compound  space group  theory  result
NaNbNF3  Cmc21  r2SCAN+rVV10  atomic volume 13.3 Å³/atom
RbPb2F5  Immm  HSE06, of the electrons alone, at long wavelengths  optical anisotropy Δn 0.047; optical index n 1.649
TlSbSe2  Cm  r2SCAN with spin-orbit coupling  uniaxial spin fraction at the CB edge (r2SCAN) 57 %; r²SCAN spin-splitting energy ΔE at the CBM 147 meV; r2SCAN spin splitting at the valence band maximum 52 meV; αR (CBM, r2SCAN) 0.79 eV Å; r2SCAN VBM valley splitting 0.000 meV
SrZnPH  P4/nmm  HSE06  theoretical minimum vertical gap between the valence and conduction bands 1.61 eV; ρ 4.27 g/cm^3; decomposition energy ΔEd (compound minus competing phases) 44 meV atom⁻¹